Calculated properties

## Mn-doped 2H-WS2 (P63/mmc) with 4.17% of W sites substituted (7.7×10²⁰ cm⁻³), 3D bulk layered phase, charge-neutral ordered dopants, undoped r2SCAN+rVV10 cell, mm2 dopant site, no spin-orbit
TASK on r²SCAN+rVV10 geometries results
remark: not checked against measurements; another form is close in energy, and other methods may prefer it; the valence band edge is ill-defined
centroid of the minority-spin Mn d resonance in the conduction band, measured from the valence band maximum: 1.91 eV
E_min − E_VBM of the minority-spin Mn d level in the conduction band: 1.26 eV
top of the minority-spin Mn d level in the conduction band above the valence band edge: 2.29 eV
occupancy f of the Mn-d level in the CB (minority spin): 0.0 %
fraction of the minority-spin Mn d conduction-band state localized on Mn: 44 %